crystal & system & theory & average O–Ga bond length (3 bonds of the defect O, 64-site supercell, single k-point) [Å] & average Si–Ga bond length (4 bonds of the defect Si, 64-site supercell, single k-point) [Å] \\
\hline
gallium monoarsenide & oxygen–silicon complex ($\mathrm{O_{As}}$–$\mathrm{Si_{As}}$), Cs geometry, charge q = 0 & PBEsol at r²SCAN's lattice & 2.020 & 2.371 \\